- Ag2SiTe3 (Cc), (010) slab, 19.9 Å film: r²SCAN average distance from each atom to its closest neighbor 2.586 Å, z_max − z_min of the slab's atomic positions 18.78 Å, shortest nearest-neighbor distance 2.455 Å
- Ta2Nb2As7P (P1): TM (remark: doubtful: it includes the strain energy of another functional's geometry) E_mix (ref. TaNbAs4 and TaNbP4, both Cm) 7.284 meV atom⁻¹
- BaSrMgH6 (P3m1): PBEsol calculated band gap 2.64 eV
- Cs2UBr6 (cesium hexabromouranate(IV)) (Fm-3m), (111) slab, 19.1 Å film: rVV10+U magnetic moment per atom 0.22 μB per atom
- Bi5Se8 (F-43m), (001) slab, 11.9 Å film: LDA calculated band gap 0.00 eV
- RuFe2Ga (F-43m): AM05 N(E) within ~0.4 eV of EF 1.033 states/eV per atom, spin polarization P close to the Fermi level -10.45 %, largest on-site spin moment 2.641 μ_B
- CoNi2 (I4_1/amd), (001) slab, 15.5 Å film: PBEsol surface energy γ 2.92 J/m^2
- CaMgGe (P4/nmm), As dopant on a Ge site (As_Ge), 1 in 8: r2SCAN+D3(BJ) substitution energy E_sub -0.60 eV
- InMnF3 (Ama2), (100) slab, 8.1 Å film: PBEsol (remark: not the ground state) calculated band gap 1.96 eV
- CaZrAsPO8 (Cm): HSE06 conduction-band effective mass 1.18 mₑ
- Cs2ZnSnSe4 (I-42m): PET-OMat-S (machine-learned potential) heat of formation -0.84 eV/atom
- CaRuB (P4/nmm), neutral Ru interstitial (Ru_i), 24-atom cell: r²SCAN N(E) within ~0.4 eV of EF 0.559 states/eV per atom
- Ti4AuSiN2 (P-6m2), neutral N-on-Si antisite defect (N_Si), 32-atom cell, from the pure elements: r²SCAN energy of formation 0.79 eV
- AgIn8 (I4/mmm), (100) slab, 14.7 Å film: HSE06 E_vac − EF 3.92 eV
- Pt4Pd3 (Immm), (010) surface, 5.9 Å film: MACE-MPA-0 (machine-learned potential) surface energy γ 1.77 J/m^2
- FrAsSe3 (P2_1), (100) slab, 19.8 Å film: r²SCAN average distance from each atom to its closest neighbor 2.590 Å, z_max − z_min of the slab's atomic positions 19.09 Å, shortest nearest-neighbor distance 2.241 Å